Simulation summary

Compound  Case  Method  Remark  Distortion energy of the surface on adsorption [eV]  Deformation energy of the adsorbate [eV]  Interaction energy between the deformed adsorbate and the deformed surface [eV]  ΔEc,nl on adsorption (nonlocal dispersion term) [eV]
WF₆ on amorphous SiO₂ with 4.1 OH/nm²  not dissociated, surface concentration 0.69E14 cm-2  r2SCAN+rVV10  one small patch, and a learned potential made the glass; the surface is metastable, as it has a lower form; at best metastable, as a reacted form is lower in r2SCAN+rVV10  0.01  0.03  -0.61  -0.32